Computed values

YZr2Sn (Cmcm) was studied in r2SCAN, where its ΔHf equals -0.34 eV atom⁻¹.
Within r2SCAN, MnFeGa (P63/mmc) is found to have a ΔHf of -0.10 eV atom⁻¹.
Cd4Zn11TiSe16 (I-42m) was studied in r2SCAN, where its ΔHf equals -0.81 eV atom⁻¹.
Within r²SCANh, BiScO4 (P2/c) is found to have a ΔHf of -2.13 eV atom⁻¹.
SbBr3 (Pnma) was studied in r²SCAN+rVV10, where its ΔHf equals -0.66 eV atom⁻¹. As measured, SbBr3 (orthorhombic) has a formation enthalpy of -259.4 kJ/mol (298 K).
Within r2SCAN, Ra3Ga5 (P63/mmc) is found to have a ΔHf of -0.40 eV atom⁻¹.
Within r²SCAN+rVV10, La2NiSb (Pnma) is found to have a ΔHf of -0.91 eV atom⁻¹.
Within r2SCAN, ZrNb7Ga24 (P4/mmm) is found to have a ΔHf of -0.37 eV atom⁻¹.